Computed values

Task: estimate the DFT-HSE06 result for interstitial Pt in wurtzite GaN (P63mc) (charge +3, spin 1/2, about C1 symmetry, nucleus: Ga with 4 N at 1.82 to 2.09 Å and 1 Pt at 2.40 Å, 2.4 Å from the atom with the most spin) (remark: this charge is never the stable one).
Answer: ⁶⁹Ga quadrupole coupling constant -60.6 MHz, ηQ 0.35, Voronoi atomic spin population ρ -0.004 electrons, site-projected net spin of s character (PAW sphere) -0.002 electrons and spin-up minus spin-down p occupation in the atom's PAW sphere -0.001 electrons